Calculations on Al2Tm5Si (Fmmm, #69) with the free ion's multiplets yield a μ_eff (free f ion, 300 K) of 7.6 μB.

Calculations on Ni2UP2 (I4/mmm, #139) with the free ion's multiplets yield a μ_eff (free f ion, 300 K) of 3.7 μB.

Calculations on SnPdEu (Pnma, #62) with the free ion's multiplets yield a μ_eff (free f ion, 300 K) of 7.9 μB.

With the free ion's multiplets, we obtain for HoAg2In (Fm-3m) a μ_eff (free f ion, 300 K) of 10.5 μB.

With the free ion's multiplets, we obtain for EuGaAlS4 (Ama2) a μ_eff (free f ion, 300 K) of 7.9 μB.

With the free ion's multiplets, we obtain for PdEuAs (P63/mmc, #194) a μ_eff (free f ion, 300 K) of 7.9 μB.

With the free ion's multiplets, we obtain for Ce3Ta2N6 (I4/mmm) a μ_eff (free f ion, 300 K) of 2.6 μB.

Calculations on Sm7Hg6Si2 (P2/m) with the free ion's multiplets yield a μ_eff (free f ion, 300 K) of 1.6 μB.

With the free ion's multiplets, we obtain for zircon-type europium phosphate a μ_eff (free f ion, 300 K) of 3.1 μB.

With the free ion's multiplets, we obtain for C15 Os2Np a μ_eff (free f ion, 300 K) of 3.8 μB.

With the free ion's multiplets, we obtain for SmSbSe (P4/nmm, #129) a μ_eff (free f ion, 300 K) of 1.6 μB.

Calculations on PrSeS (P21/c) with the free ion's multiplets yield a μ_eff (free f ion, 300 K) of 3.6 μB.